Computed values

Cd3PI3 [Cmc21]
functional: DFT (PBE)
formation enthalpy: -0.45 eV atom⁻¹

BaSrYPaO6 [R3]
functional: r2SCAN meta-GGA
density ρ: 6.52 g/cm^3
E_hull (compound itself excluded from the hull): 17 meV/atom
cohesive energy (E_coh): 6.77 eV atom⁻¹

Ba2Ti2O5 [I4/mmm]
functional: a learned potential, which relaxed it where DFT didn't
MLFF-relaxed volume: 14.32 A^3/atom
E_form (relaxed and evaluated with an ML potential): -3.134 eV atom⁻¹
energy above hull after MLIP-only relaxation: 84 meV/atom

Sc3Co2Ge3 [Cmcm]
functional: DFT (PBE)
formation enthalpy: -0.74 eV atom⁻¹

HfVW [Imma]
functional: DFT (PBE)
G-modulus: 54.9 GPa
Young's modulus: 150 GPa

Ba2BeP2 [Pmmn]
functional: r2SCAN+rVV10
formation enthalpy: -1.03 eV atom⁻¹

Zr6Co23 [Fm-3m]
functional: r2SCAN meta-GGA
maximum local magnetic moment: 2.15 Bohr magnetons
μ0M: 1.02 T
absolute DOS spin polarization at EF: 23 %
energy of the lowest non-ferromagnetic order relative to the ferromagnetic state: 54 meV per magnetic atom

PdPtSe2 [Pmna]
functional: r2SCAN+rVV10
formation enthalpy: -0.33 eV atom⁻¹

GdRuB2 [Pnma]
functional: r2SCAN meta-GGA
formation enthalpy: -0.59 eV atom⁻¹

Tb2O2ICl [P4mm]
functional: optB86b-vdW
formation enthalpy: -3.09 eV atom⁻¹

Au4Al [I4/m]
functional: r2SCAN meta-GGA
density ρ: 15.93 g/cm^3
E_hull (compound itself excluded from the hull): 19 meV/atom
cohesive energy (E_coh): 3.65 eV atom⁻¹
electronic DOS g(EF): 0.25 per eV per atom
lab value: Au4Al (cubic, P4132): density 16.2 g/cm³

TaCoP [Pnma]
functional: DFT (PBE)
magnetization M: 0.00 μ_B/atom

Mn2CoGa [F-43m], transition: Curie
functional: PBE linear response
Weiss constant θ from linear-response Jij: -1305 K
spin-wave bandwidth (linear response): 636 meV
Dsw (linear response): 735 meV Å²

K4SiSe4 [P-421c]
functional: r2SCAN meta-GGA
volume per atom: 32.8 A^3/atom

CsTl2GaF6 [F-43m]
functional: HSE06 hybrid DFT
volume per atom: 19.4 A^3/atom

Tl3AlF6 [C2/m]
functional: r2SCAN meta-GGA
density ρ: 7.28 g/cm^3
E_hull (compound itself excluded from the hull): -18 meV/atom
cohesive energy (E_coh): 4.24 eV atom⁻¹